C54 TiSi₂, substitutional Bi impurity at the Ti site, 1 in 12 | r²SCAN+SOC | density of states within about 0.4 eV of the Fermi level: 0.373 states/eV per atom
Ta₄N₅ (I4/m), substitutional Sb impurity at the Ta site, 6.25% Sb | r²SCAN-L | density of states within about 0.4 eV of the Fermi level: 0.198 states/eV per atom
SrMgRh2Ge2 (P4mm), As substituting for Ge (site 1 of 2), 1 in 8 | PBEsol | density of states within about 0.4 eV of the Fermi level: 0.412 states/eV per atom
Ti2IrGe2 (P4/mnc), neutral Ir vacancy, 40-atom cell | PBEsol | density of states within about 0.4 eV of the Fermi level: 0.701 states/eV per atom
LaScCuNi3 (P3m1) | vdW-DF-cx | density of states within about 0.4 eV of the Fermi level: 0.830 states/eV per atom
HfGe₂ (C2/c), substitutional Sb impurity at the Ge site (8-fold site), 1 in 20 | HSE06 | density of states within about 0.4 eV of the Fermi level: 0.276 states/eV per atom
SrGaSi (I4₁md), neutral Sr vacancy, 30-atom cell | r²SCAN | density of states within about 0.4 eV of the Fermi level: 0.335 states/eV per atom
Y₃AsS₂ (Immm), neutral S vacancy, 30-atom cell | PBEsol | density of states within about 0.4 eV of the Fermi level: 0.377 states/eV per atom
HfCo₄Zn₈ (C2/m), neutral Zn vacancy (14-fold site), 26-atom cell | PBEsol | density of states within about 0.4 eV of the Fermi level: 0.727 states/eV per atom | spin polarisation near the Fermi level: -30.45 % | net spin moment of the cell: 6.59 μB | largest spin moment on one atom: 0.983 μB
FeAl₆Ge₂ (P31m), substitutional Si impurity at the Ge site, 1 in 12 | PBEsol (remark: doubtful: the cells may differ in a second way, such as a distortion that only some of them made, so their differences needn't come from the stated change) | density of states within about 0.4 eV of the Fermi level: 0.292 states/eV per atom
BaRh3Ge2 (P6/mmm) | PBEsol (remark: doubtful) | density of states within about 0.4 eV of the Fermi level: 0.394 states/eV per atom
HfNi₂Si₂ (I4/mmm) | PBEsol | density of states within about 0.4 eV of the Fermi level: 0.538 states/eV per atom
NbVAu (Cmmm) | TM | density of states within about 0.4 eV of the Fermi level: 0.779 states/eV per atom | energy of mixing from Nb2Au and V2Au in the Fmmm structure: 19.60 meV/atom
Pt3Al (I4/mcm) | rVV10 | density of states within about 0.4 eV of the Fermi level: 0.508 states/eV per atom
WVO₄ (Pmn2₁) | rev-vdW-DF2+U | density of states within about 0.4 eV of the Fermi level: 0.261 states/eV per atom | spin polarisation near the Fermi level: 13.07 % | largest spin moment on one atom: 1.764 μB
CoSi (R-3m) | r²SCAN | density of states within about 0.4 eV of the Fermi level: 0.510 states/eV per atom | spin polarisation near the Fermi level: -63.81 % | shear modulus (Hill average): 86.66 GPa | Young's modulus (Hill average): 229.7 GPa | elastic constant C11: 341.6 GPa | elastic constant C12: 163.2 GPa
Nb₃Pd (Pm-3n), neutral Nb vacancy, 32-atom cell | HISS | density of states within about 0.4 eV of the Fermi level: 0.659 states/eV per atom
ScAu₅ (P-62m) | HSE06 | density of states within about 0.4 eV of the Fermi level: 0.420 states/eV per atom
Sc₂Ti₂Sn₂O (I4/mmm) | HSE06 | density of states within about 0.4 eV of the Fermi level: 0.686 states/eV per atom
Hf₄Zr₄C₇N (Cm), neutral Hf vacancy (site 3 of 4), 48-atom cell | r²SCAN+SOC | density of states within about 0.4 eV of the Fermi level: 0.264 states/eV per atom
SnSTe (R3m), neutral Sn-on-Te antisite defect (3-fold site), 24-atom cell | LDA | density of states within about 0.4 eV of the Fermi level: 0.387 states/eV per atom
hexagonal GaTe, substitutional C impurity at the Ga site, 1 in 16 | r²SCAN+D3(BJ) | density of states within about 0.4 eV of the Fermi level: 0.086 states/eV per atom
Ga₄NAs₃ (Amm2), neutral Li interstitial, 32-atom cell | HSE06 | density of states within about 0.4 eV of the Fermi level: 0.075 states/eV per atom
BaInO3 (Pm-3m), neutral Ba-on-In antisite, 35-atom cell | r²SCAN+SOC | density of states within about 0.4 eV of the Fermi level: 0.613 states/eV per atom